compound	symmetry	case	functional	quadrupole coupling eQVzz/h of ²⁷Al [MHz]	net spin on the atom (in its Voronoi cell) [electrons]
wurtzite AlN	P63mc	Hf on Al's site next to Zr on Al's site, charge +1, spin 1/2, about C1 symmetry, nucleus: Al with 4 N at 1.87 to 1.91 Å, 3.09 Å from the atom with the most spin	DD-PBE0 on HSE06 geometries	-3.26	0.067